DFT results

KAsF6 (space group R-3, #148) / PBEsol / density 2.764 g/cm³ / mean distance to the nearest neighbour 1.886 Å / lattice constant a 5.567 Å / lattice constant c 15.31 Å / mean distance from the K site to its 6 nearest neighbours 2.682 Å
cubic CdS (space group F-43m, #216) / r2SCAN0 / calculated band gap 3.03 eV; vs experimental value: band gap 2.42 eV (sphalerite, 298 K)
Rh2CuAl (space group Fm-3m, #225) / HISS (remark: without LO-TO splitting) / highest zone-center phonon 307 cm⁻¹
TiSnTe6 (space group Pm) / rVV10 / mean distance from the Sn site to its 8 nearest neighbours 3.319 Å
Ge2MnSe4 (space group R-3m), at 3 GPa / LDA / density of states within about 0.2 eV of the Fermi level 0.487 states/eV per atom / spin polarisation near the Fermi level -17.12 % / largest spin moment on one atom 2.808 μB
Ba2Sr2As2O (space group I4/mmm) / r2SCAN / elastic Debye temperature 266.1 K
ordered GaP0.8Sb0.2 (space group R3m, #160), external pressure of 4.5 GPa / evGW0@r2SCAN (remark: doubtful) / calculated smallest direct gap 1.051 eV
InGa6Sb7 (space group I-4m2) / PBEsol / bulk modulus 50 GPa
KRbMgZn2Se4 (space group Cm) / r2SCAN+D4 / hole mass (harmonic mean over directions) 1.125 m_e
VTiB2 (space group Amm2, #38), external pressure of 10 GPa / r2SCAN+rVV10 / density of states within about 0.2 eV of the Fermi level 0.421 states/eV per atom / mean Fermi velocity 4.048 10⁵ m/s
Co3NiAl8 (space group Pm-3m, #221) / r2SCAN / density 4.219 g/cm³ / mean distance to the nearest neighbour 2.431 Å / lattice constant a 5.621 Å / mean distance from Co to its 8 nearest neighbours 2.429 Å / mean distance from Ni to its 8 nearest neighbours 2.450 Å
In3Ga2P3Sb2 (space group R3m) / HSE06 / formation energy -0.22 eV per atom
CuSnAsTe (space group R3m, #160) / LDA / density of states within about 0.2 eV of the Fermi level 0.195 states/eV per atom / mean Fermi velocity 4.887 10⁵ m/s
MgPb4Te2S2Se (space group C2/m) / PET-OMAD-S (machine-learned potential) / elastic Debye temperature 193.9 K
RhPtGe (space group F-43m) / optB86b-vdW / formation energy -0.43 eV per atom
InGa2N3 (space group P3m1, #156), (0001) biaxial strain, ε = +2.4% / SevenNet-l3i5 (machine-learned potential) / energy relative to the unstrained cell 14.55 meV/atom / mean in-plane stress, positive in tension 7.114 GPa